formula	symmetry	method	remark	result
KSr3BiO6	No. 167	HSE06	-	calculated least direct gap 3.31 eV; calculated band gap with spin-orbit coupling 3.25 eV; calculated least direct gap with spin-orbit coupling 3.33 eV
YZr3Ru4	R-3m	r²SCAN	-	resistivity times mean free path along worst axis 16.5 ×10⁻¹⁶ Ω m²
MnCoGa2	No. 139	r²SCAN	-	colour CIELAB (L*) 79; colour CIELAB (a*) -2; colour CIELAB (b*) 3; colour CIELAB (C*) 3
Ba2Pt3Zn6	No. 189	r²SCAN	metallic, and in good metals electrons carry most of the heat	bulk over shear modulus 2.71; longitudinal sound speed 3.14 km/s; transverse sound speed 1.56 km/s; mean sound speed 1.75 km/s; Debye temperature 189 K; minimum lattice thermal conductivity 0.46 W/(m K)